crystal	case	method	remark	result
Sc at the (10-11)[1-210] symmetric tilt grain boundary of hcp Ru	areal solute density 1/0.66 nm⁻²	RPBE	the same calculation in r2SCAN missed its lab check	segregation energy from a substitutional site in bulk Ru (negative if bound) (most stable site) -0.46 eV
W at the coincidence boundary between Ru (0001) and WC-prototype TaN (0001) terminated by N	substituting for Ru 1.0 Å from the interface plane, one solute atom per 1.01 nm², matched at 16:13 surface cells, rotated by 13.9°, TaN strained by 2.2% and 2.2%	r2SCAN meta-GGA	not checked against measurements; an idealized interface, with no sites tried inside the TaN	segregation energy from a substitutional site in bulk Ru (negative if bound) -0.30 eV
W at the coincidence interface of Ru(0001) with β-Si3N4(0001)	interfacial solute density of one atom per 1.58 nm², 25:3 surface cells in coincidence at 30°, Si3N4 side strained by 2.6% and 2.6%	r2SCAN meta-GGA	not checked against measurements; an idealized interface, with no sites tried inside the Si3N4	segregation energy from a substitutional site in bulk Ru (negative if bound) (most stable site) -0.53 eV
Ti at the coincidence interface of Ru(0001) with Ti(0001)	substituting on the most open Ru site, one solute atom per 1.01 nm², matched at 16:13 surface cells, rotated by 13.9°, Ti strained by 2.2% and 2.2%	r2SCAN meta-GGA	not checked against measurements; an idealized interface, with no sites tried inside the Ti	segregation energy from a substitutional site in bulk Ru (negative if bound) 0.32 eV
Ti at the coincidence interface of Ru(0001) with O-terminated α-quartz SiO2(0001)	substituting for Ru 0.8 Å from the interface plane, one solute atom per 0.82 nm², matched at 13:4 surface cells, rotated by 13.9°, SiO2 strained by -0.9% and -0.9%	r2SCAN meta-GGA	not checked against measurements; an idealized interface, with no sites tried inside the SiO2; a lower, rearranged form isn't counted	segregation energy from a substitutional site in bulk Ru (negative if bound) -2.39 eV
Co at the Ru(0001)/TiN(111) coincidence interface with N-terminated TiN	interfacial solute density of one atom per 1.01 nm², 16:13 surface cells in coincidence at 13.9°, TiN side strained by 0.3% and 0.3%	RPBE	not checked against measurements; an idealized interface, with no sites tried inside the TiN	segregation energy from a substitutional site in bulk Ru (negative if bound) (most stable site) -0.31 eV
Si at the coincidence interface of Ru(0001) with Si-terminated 3C-SiC(111)	solute replacing the most compressed Ru atom, one per 0.76 nm², 4:3 surface-cell coincidence, 30° rotation, strain on SiC 1.4% and 1.4%	r2SCAN meta-GGA	not checked against measurements; an idealized interface, with no sites tried inside the SiC	segregation energy from a substitutional site in bulk Ru (negative if bound) 0.00 eV